Simulation summary

formula; symmetry; system; experiment; method; calculated smallest direct gap [eV]
BaSrSn2Te4; P2/m; -; -; WC; 1.116
KAuH2; R-3m; -; -; hybrid DFT (HSE06); 4.202
Ti2Sn2Te3SSe4; P1; -; -; DFT (r2SCAN); 0.587
In2Al3P4Sb; R3m; -; -; DFT (r2SCAN); 1.001
In2H2I3Br; Fmm2; -; -; MS1; 1.740
LiNbOsPb; F-43m; lattice parameters set to LiNbOsSn values; -; N12; 1.319
CdMg3ZnS2Te3; Cm; (001)-plane biaxial strain: -1.6%; -; DFT-PBEsol; 1.171
Cs2SiF6; Fm-3m; -; -; DFT (r2SCAN); 8.131
CsKH2S2; Pm; (100)-plane biaxial strain: +2%; -; hybrid DFT (HSE06); 3.994
Li4Cl3Br; Pm-3m; (001)-plane biaxial strain: +2.4%; -; DFT (r2SCAN); 6.636
rock salt ZnO; Fm-3m; +1.8% [110]/[001] shear strain; unstrained ZnO (wurtzite, P63mc): band gap 3.4 eV (300 K); DFT (r2SCAN); 2.843
AsNO; I212121; -; -; HSEsol; 4.747
GaAl5Sb6; P-4m2; -; -; B1WC; 1.667
Rb2PdH6; Fm-3m; uniaxial strain ε = -0.8% along [110]; -; M05-2X; 6.675
PbCdBr2I2; C2/m; -; -; PBEsol+SOC; 2.296
HgMg3S2Te2; P3m1; -; -; WC; 0.714